Fe3CoS2Se2 [Pm]
functional: PET-OMat-S (machine-learned potential)
K0: 120 GPa

CdS [P3221]
functional: PET-MAD-S 1.6+D3(BJ) (machine-learned potential)
remark: doubtful: the cell is unstable against strain in DFT
K0: 84 GPa
expt.: CdS (hexagonal, P63mc): bulk modulus = 59 GPa (polycrystal, 293 K)

RbClF2 [R-3m]
functional: PET-MAD-S 1.6 (machine-learned potential)
K0: 25 GPa

Hg2PF [R3m]
functional: PET-MAD-S 1.6 (machine-learned potential)
K0: 40 GPa